Simulation summary

A top Sn atom (originally bonded to 5 O) carrying 1 CH3COO (the surface has 1 H on its O atoms) on clean (110) facet of rutile-structured SnO2 (1.29 nm² cell) was studied in r2SCAN+rVV10 (remark: sensitive to the slab's thickness), where its Bader atomic charge of Sn equals 2.62 e, its total Bader charge of the ligands equals -0.64 e, its Δz of the Sn atom (positive outward) equals 0.12 angstrom, its minimum Sn-surface bond length equals 2.05 angstrom and its number of bonds still linking the Sn atom to the surface equals 5.